When Y4Ir7Ge6 (Im-3m) is calculated with r²SCAN, the hyperbolic bandwidth is 0.00 eV, the C*_ab is 5, the CIE L* is 77, the a* is -5, the b* value is 0.9 and the minimum plasma energy over polarizations is 2.52 eV.
We ran HSE06 on BaSiP2 (I-42d) and found that its theoretical band gap is 1.51 eV.
When Nb2AuAl3 (P4/mmm) is calculated with G0W0@r2SCAN, the hot-electron lifetime at 2 eV (G0W0) is 7.6 fs, the electron IMFP at 2 eV (G0W0) is 4.0 nm, the electron IMFP at 5 eV (G0W0) is 1.3 nm, the G0W0 hole lifetime at 2 eV is 7.4 fs and the hole λ_inel (2 eV, G₀W₀) is 3.08 nm.
When the Mg4CuIn (3 3 2) surface (I422) is calculated with r²SCAN, the surface energy is 0.73 J/m².
We ran HSE06 on HgCdSeS (R3m) and found that its lattice contribution to the thermal conductivity at 300 K, maximum over all directions (Boltzmann transport, HSE06) is 2.47 W m⁻¹ K⁻¹.
When orthorhombic CaTiO3 (Pnma) is calculated with HSE06, the lattice contribution to the thermal conductivity at 300 K, maximum over all directions (Boltzmann transport, HSE06) is 3.17 W m⁻¹ K⁻¹.
We ran HSE06 on LiCdGaS3 (Cm) and found that its formation energy from the elements is -1.01 eV atom⁻¹.
We ran r2SCAN+rVV10 on the CuSn2As3 (1 3 -1) surface (Cc) and found that its surface energy is 0.76 J/m².
When CuCo2(PO4)2 (P2_1/c) (temperature: 300) is calculated with Boltzmann equation in PET-OMat, on a structure that the potential relaxed and DFT didn't (remark: without scattering by spins), the lattice thermal conductivity along the b axis at 300 K from the Boltzmann transport equation with a machine-learning potential is 1.55 W m⁻¹ K⁻¹ and the c-axis phonon thermal conductivity κ_ph at T = 300 K (Boltzmann transport equation, MLFF) is 2.56 W m⁻¹ K⁻¹.
We ran PBEsol, with the gap widened to HSE06's on PbCl2-type BaBrCl and found that its optical dielectric constant ε_∞ with the gap opened to match HSE06 is 3.3 and its static relative permittivity ε_r with the bandgap opened to match HSE06 is 9.9.
We ran r²SCAN on TiAg3 (P4/nmm) and found that its average volume per atom is 17.2 Å³/atom.
When ScTi3N4 (Cmmm) is calculated with r²SCAN, the shear modulus G is 194 GPa and the E-modulus is 471 GPa.
We ran r²SCAN on LaCuGa2 (Cmmm) and found that its formation energy from the elements is -0.58 eV atom⁻¹.
When HfGeTe4 (Cmc21) is calculated with HSE06, the theoretical E_g^dir is 0.92 eV.
When Mg3CdS4 (Pmn21) is calculated with r²SCAN, the formation energy from the elements is -1.44 eV atom⁻¹.
We ran r2SCAN+rVV10 on RbPtAg (Aem2) and found that its formation energy from the elements is -0.05 eV atom⁻¹.
We ran r2SCANh on CuZn3InS5 (P1) and found that its theoretical band gap is 2.06 eV.
When Ti3OsB4 (Pmmm) is calculated with Eliashberg theory (on r2SCAN's linear response, with PBEsol's spin-orbit correction), the γ (r2SCAN, with SOC correction if any) is 4.09 mJ/(mol K²), the anisotropic Eliashberg T_c (r2SCAN, with any spin-orbit correction) is 0.0 K, the electron-phonon coupling constant λ is 0.19, the superconducting T_c within the isotropic approximation to Eliashberg theory is 0.0 K, the electron–phonon coupling constant times mean square phonon energy (r2SCAN, including any spin–orbit correction) is 520 meV² and the Allen-Dynes logarithmic average frequency ω_ln (r2SCAN, any SOC correction included) is 41.4 meV.
We ran r2SCAN+rVV10 on CsGdSe4 (P4/nbm) and found that its density is 5.68 g/cc, its energy above the convex hull of competing phases is -16 meV per atom and its crystal binding energy relative to isolated atoms is 4.02 eV atom⁻¹.
We ran r²SCAN on Cd2TeSe (R3m) and found that its maximum directional lattice thermal conductivity at 300 K from the Boltzmann transport equation with r2SCAN is 4.34 W m⁻¹ K⁻¹.
We ran optB86b-vdW on Ta2MoSeS5 (Cm) and found that its average volume per atom is 19.2 Å³/atom.
We ran r2SCAN+rVV10 on CoC6N6H3 (P-31m) and found that its net spin moment is 0.00 μB per atom.
When Sc4Rh (I4/m) is calculated with r2SCAN+rVV10, the average volume per atom is 21.4 Å³/atom.
We ran r²SCAN on KBiCu2S3 (P-1) and found that its density is 4.99 g/cc, its energy above the convex hull of competing phases is 35 meV per atom and its crystal binding energy relative to isolated atoms is 3.42 eV atom⁻¹.
We ran r2SCAN+rVV10 on ZnInAsTe (R3m) and found that its theoretical E_g^dir is 0.64 eV.
When Ca5Al2Sb6 (Pbam) is calculated with r²SCAN, the density is 4.29 g/cc, the energy above the convex hull of competing phases is -18 meV per atom and the crystal binding energy relative to isolated atoms is 3.48 eV atom⁻¹. In experiments on it, the density is 4.26 g/cm³ (Ca5Ga2As6 type, single crystal, directly measured density, not X-ray).
We ran r2SCAN+rVV10, for the best-conducting or the mean polarisation on Sc3SbTe2 (Immm) (remark: above a zero of ε1 at 1.35 eV that is too damped to count) and found that its ħω_p of the lowest plasmon (most conductive polarisation or polarisation average) is 16.41 eV.
When Cs2Th3Te6 (C2/m) is calculated with r²SCAN, the electron-phonon resistivity at 300 K is 392.8 μΩ cm.
We ran vdW-DF3-opt2 on ZrTe2 (P-3m1) and found that its average volume per atom is 29.5 Å³/atom.
When the zinc-blende BSb (1 1 0) surface is calculated with r²SCAN, the valence band maximum below the vacuum level is 4.79 eV.
We ran HSE06 with spin-orbit coupling where it matters, at 300 K on beta-GeS2 (P21/c) (carriers: electrons) and found that its density of states effective mass for electrons m_de with the HSE06 hybrid functional is 1.57 m₀.
We ran AMSET without the carriers' screening of phonons (r2SCAN's bands fitted to HSE06's, with spin-orbit coupling) on Lu3CuO6 (P-1) and found that its μ_p at 300 K from AMSET is 10 cm2/V·s, its p-type PF_max (AMSET, 300 K) is 4.4 μW/(cm K²), its AMSET-predicted Seebeck coefficient α at n_h = 10¹⁹ cm⁻³ and T = 300 K is 409 uV/K, its maximum p-type thermoelectric figure of merit at 300 K (assumed κ_L) is 0.13, its AMSET hole mobility along the second-best axis at 300 K is 2 cm2/V·s and its polar optical phonon scattering rate of holes in the pure crystal at 300 K is 118.2 per ps.